DFT results

| compound | space group | case | method | result |
|---|---|---|---|---|
| PbCl3 | Fm-3m, no. 225 | - | PET-MAD-S 1.6 (machine-learned potential) | ΔH_f -0.96 eV/atom |
| (110)-oriented FeCoSb4 surface | P2/m, no. 10 | 11.2 Å thick | DFT-r2SCAN | electronic density of states near the Fermi level (within about 0.2 eV) 0.395 states/eV per atom; spin polarization near the Fermi level -38.80 %; max. atomic spin moment m_s 2.122 Bohr magnetons |